crystal	symmetry	case	functional	remark	result
Mg2Pd8Zn	P4/mmm, No. 123	substitutional Au impurity at the Mg site, Au doping level: 12.5%	optPBE-vdW	-	D(E) averaged from about 0.4 eV below to about 0.4 eV above EF 0.788 states/eV per atom
FeCo4Ga3	P4/mmm, No. 123	substitutional Cu impurity at the Fe site, 1/4 substitution	r2SCAN	doubtful	D(E) averaged from about 0.4 eV below to about 0.4 eV above EF 0.466 states/eV per atom; spin polarization around the Fermi energy -18.62 %; M_tot per cell 14.62 μB; maximum local spin moment 3.073 μB
TiFe2Al	P4/mmm, No. 123	neutral O at an interstitial site, 32-atom supercell	r²SCAN+rVV10	doubtful: the cells may be in different spin or electronic states, so their differences needn't come from the stated change	D(E) averaged from about 0.4 eV below to about 0.4 eV above EF 0.487 states/eV per atom; spin polarization around the Fermi energy -17.47 %; M_tot per cell 8.2 μB; maximum local spin moment 2.154 μB
Ca2Ir2GaAl	C2/c, No. 15	substitutional Au impurity at the Ir site, 1/8 substitution	HSEsol	-	D(E) averaged from about 0.4 eV below to about 0.4 eV above EF 0.350 states/eV per atom
VW2CN2	P-6m2, No. 187	substitutional Mo impurity at the W site, 1/8 substitution	r²SCAN+SOC	-	D(E) averaged from about 0.4 eV below to about 0.4 eV above EF 0.335 states/eV per atom
VPtGa	I4mm, No. 107	-	HSE06	-	D(E) averaged from about 0.4 eV below to about 0.4 eV above EF 0.584 states/eV per atom
MnGaAl	Amm2, No. 38	substitutional Fe impurity at the Mn site, 1/12 substitution	HSE06	-	D(E) averaged from about 0.4 eV below to about 0.4 eV above EF 0.340 states/eV per atom; spin polarization around the Fermi energy -13.63 %; M_tot per cell 38.53 μB; maximum local spin moment 3.796 μB
A15 V3Pd	Pm-3n	Mo substituting for V, 8.33% Mo	HSE06	-	D(E) averaged from about 0.4 eV below to about 0.4 eV above EF 0.815 states/eV per atom
Sc9Hf6AsN11	Cm, No. 8	-	HSE06	-	D(E) averaged from about 0.4 eV below to about 0.4 eV above EF 0.271 states/eV per atom
Sc2AsSe	P4/mmm, No. 123	neutral Se antisite on the Sc site (next to 4 As and 2 Se), 32-atom supercell	r²SCAN+SOC	-	D(E) averaged from about 0.4 eV below to about 0.4 eV above EF 0.422 states/eV per atom
Ti2AlN	P63/mmc, No. 194	substitutional Ta impurity at the Al site, 1/8 substitution	AM05	-	D(E) averaged from about 0.4 eV below to about 0.4 eV above EF 0.532 states/eV per atom
Hf5In	P-62m, No. 189	-	HSE06	-	D(E) averaged from about 0.4 eV below to about 0.4 eV above EF 0.527 states/eV per atom
Ta4NbMo	Amm2, No. 38	-	r2SCAN	-	D(E) averaged from about 0.4 eV below to about 0.4 eV above EF 1.127 states/eV per atom; enthalpy of mixing ΔH_mix from the Cmmm end members Nb5Mo and Ta5Mo -8.027 meV/atom
TiPdGe	P-62m, No. 189	substitutional Cd impurity at the Ge site (next to 6 Pd and 3 Ti), 1/9 substitution	LDA	doubtful: the average over energy may be far from the value at the Fermi level itself, and can even change the other way	D(E) averaged from about 0.4 eV below to about 0.4 eV above EF 0.709 states/eV per atom
Zr2InN	P63/mmc, No. 194	substitutional Pb impurity at the In site, 1/8 substitution	BEEF-vdW	-	D(E) averaged from about 0.4 eV below to about 0.4 eV above EF 0.420 states/eV per atom
PtAlO4	I41md, No. 109	substitutional N impurity at the O site (next to 2 Al and 1 Pt), 1/16 substitution	PBEsol	-	D(E) averaged from about 0.4 eV below to about 0.4 eV above EF 0.430 states/eV per atom